First-principles data

Formula  Symmetry  Case  Method  Remark  Conduction-band effective mass [m_0]  experimental value
monoclinic ZrGeSi$_{2}$O$_{8}$  Pm  -  PBEsol  -  0.66  -
rhombohedral ordered Ga$_{0.6}$Al$_{0.4}$N  R3m  -  r2SCAN  -  0.23  -
tetragonal magnesium yttrium lutetium oxide (MgYLuO$_{4}$)  I4mm  -  PBE  -  0.53  -
cubic HfSiO$_{4}$  F$\bar{4}$3m  +2% biaxial strain in the (111) plane  PBE  -  0.65  -
Mg2GeSiN4  Pc  +0.75% uniaxial strain along [010]  PBE  -  0.30  -
ZrGeO4  I-4m2  -  PBEsol  -  0.61  -
rhombohedral ordered PtP$_{1.75}$Sb$_{0.25}$  R3  -  PBEsol  -  0.21  -
PbFCl-type SrFBr  -  -1% uniaxial strain along [110]  PBEsol  -  0.32  -
Al2PAs  Cm  at 3 GPa  PBEsol  doubtful  0.30  -
Sc2InAlN4  P2/m  -  WC  -  0.50  -
monoclinic gallium niobium oxide (GaNbO$_{4}$)  P2/m  -  PBE+D3(BJ)  -  0.58  -
normal spinel MnGa$_{2}$O$_{4}$  -  -  PBEsol  -  0.27  -
cubic AlAs  -  +1% biaxial strain in the (001) plane, other dimensions held  GLLB-SC  doubtful: the result may have an error that comes from the set-up or the analysis  0.35  unstrained AlAs (F-43m): electron mass 0.71 m_e (density-of-states, X minimum)
MgZn4O5  R3m  -0.5% biaxial strain in the (0001) plane  PBEsol  -  0.18  -
In3AlGa2P6  P31m  -  PBE+D4  -  0.12  -
rhombohedral AsI$_{3}$  R$\bar{3}$  -  rev-vdW-DF2  -  0.46  -